Computed values

When the cubic ErMg (100)/cubic Ag3PO4 (100) interface is calculated with r2SCAN+rVV10 with HSE06 band edges (remark: this method failed a lab check: a barrier's change between two metals on one substrate; 4f levels left out), the electron barrier is 0.22 eV and the hole barrier is 1.54 eV.
When the Cu (100)/1L-WSSe (Se side down) junction is calculated with r2SCAN+rVV10 with HSE06 band edges (remark: this method failed a lab check: a barrier's change between two contacts, against spectra), the electron barrier is 0.849 eV and the hole barrier is 1.081 eV.
When the InAlAs2 (110)–Y3Si5 interface is calculated with r2SCAN with HSE06 band edges (remark: this method failed a lab check: a barrier's change between two contacts on one III–V crystal; this method failed a lab check: a barrier's change between two nitrides or other such compounds on Si or Ge), the electron barrier is 0.40 eV and the hole barrier is 0.96 eV.
When the Si (111)–WNi4 interface is calculated with r2SCAN with HSE06 band edges (remark: this method failed its lab check), the electron barrier is 0.58 eV and the hole barrier is 0.54 eV.
We ran r2SCAN with HSE06 band edges on the ZnO (0001)–Ca2In interface (remark: this method failed its lab check) and found that its electron barrier is -0.23 eV and its hole barrier is 2.73 eV.
We ran r2SCAN with HSE06 band edges on ScIn3 on ZnTe(001) (remark: this method failed its lab check) and found that its electron barrier is 0.66 eV and its hole barrier is 1.30 eV.
When the 4H-SiC (000-1)–LaZn5 interface is calculated with r2SCAN with HSE06 band edges (remark: this method failed its lab check), the electron barrier is 2.32 eV and the hole barrier is 0.82 eV.
When the Ge (110)–ScAs interface is calculated with r2SCAN with HSE06 band edges (remark: this method failed its lab check), the electron barrier is 0.32 eV and the hole barrier is 0.34 eV.
When Cmcm V2B3(010) on Pnnm FeAs2(101) is calculated with r2SCAN+rVV10 with HSE06 band edges (remark: this method failed a lab check: a barrier's change between two metals on one substrate), the electron barrier is 0.54 eV and the hole barrier is 0.78 eV.
When the Ge (110)–PtIn2 interface is calculated with r2SCAN with HSE06 band edges (remark: this method failed its lab check), the electron barrier is 0.65 eV and the hole barrier is 0.00 eV.
When the Al2O3 (100) (β-gallia type)–Ir (111) interface is calculated with r2SCAN+rVV10 with HSE06 band edges, the electron barrier is 3.44 eV.
We ran r2SCAN with HSE06 band edges on the β-Ga2O3 (001)–ScB2 interface (remark: this method failed its lab check) and found that its electron barrier is 0.04 eV and its hole barrier is 4.14 eV.